DFT results

r²SCAN (VASP, on a learned potential's structure, mesh: 2, spin orbit: False) gives the Si(001)/SiO2 interface (model A, +4.0% strain) with Pb hopping along the O–Si⁴⁺–O segment around site 8 (Si–O–Si bond angles: 134°, 125°) an E_f (relative to the atom in c-Si) of 2.55 eV and an energy difference for the hop (final minus initial) of -0.680 eV.

PET-MAD (a learned potential) predicts that Si hopping along Si³⁺-O-Si⁴⁺ at a Si(111)/SiO2 interface, model A (across 16: Si-O-Si 139°) has an E_f (relative to the atom in c-Si) of 4.00 eV and a hopping barrier of 0.0554 eV.

HSE06 (CP2K, on relaxed structures) predicts that the O–Si(IV)–O diffusion step for germanium at the model D interface between Si(110) and SiO2 (around site 8, with Si–O–Si angles of 127° and 136°) has an E_f (relative to the atom in c-Si) of 4.22 eV and a hopping barrier of 0.0652 eV.

r²SCAN (CP2K, on a learned potential's structure, mesh: 2) predicts that Ga migration along the Si³⁺–O–Si⁴⁺ bridge at the Si(001)/SiO2 interface (model B, across site 2, ∠Si–O–Si = 125°) has an E_f (relative to the atom in c-Si) of 3.42 eV and an energy difference for the hop (final minus initial) of -0.157 eV.

PET-MAD (a learned potential) gives Sb hopping along Si⁰-Si²⁺-O at a thick Si(001)/SiO2 interface, model C (entry 30: Si-Si 2.33 Å, Si-O-Si 141°) at +5.0% strain an E_f (relative to the atom in c-Si) of 2.07 eV and an energy difference for the hop (final minus initial) of -0.0782 eV.

PET-MAD (a learned potential) predicts that P hopping along Si²⁺-O-Si³⁺ at a thick Si(001)/SiO2 interface, model D (across 23: Si-O-Si 155°) at +0.5% strain has an E_f (relative to the atom in c-Si) of 3.44 eV and an energy difference for the hop (final minus initial) of -0.217 eV.

r²SCAN (VASP, on a learned potential's structure) predicts that a single S atom moving along the O–Si⁴⁺–O linkage around site 22 (θ(Si–O–Si) = 150°, 152°) at the model B Si(001)–SiO2 interface has an E_f (relative to the atom in c-Si) of 1.77 eV and a hopping barrier of 0.63 eV.

HSE06 hybrid DFT gives B migration along the Si⁰–Si²⁺–O path at the Si(001)/SiO2 interface (model A, entry 34, Si–Si distance 2.38 Å, Si–O–Si angle 142°) an E_f (relative to the atom in c-Si) of 2.67 eV, an energy difference for the hop (final minus initial) of -0.469 eV and a hopping barrier of 0.188 eV.